SiH4 adsorbed on the Co/Si-terminated (100) surface of CoSi precovered with 3.2 Me-amd per nm² (1.56 nm² cell, Me-amd: N,N'-dimethylacetamidinate) was studied in rev-vdW-DF2 (remark: it may split as it lands; the layer has a lower arrangement that the search missed), where its nearest-neighbour Si_ads–Co_surf distance equals 2.28 angstrom, its nearest-neighbour H_ads–Co_surf distance equals 1.50 angstrom and its d_max(Si-H) within the adsorbate equals 1.85 angstrom. SiClI on Co/Si-terminated CoSi2(110) was studied in rev-vdW-DF2, where its nearest-neighbour Si_ads–Co_surf distance equals 2.19 angstrom, its shortest Si_ads–Si_surf distance equals 2.41 angstrom, its nearest-neighbour I_ads–Co_surf distance equals 2.67 angstrom, its d(Cl–Si) in the adsorbate equals 2.07 angstrom and its d(Si–I) in the adsorbate equals 2.66 angstrom.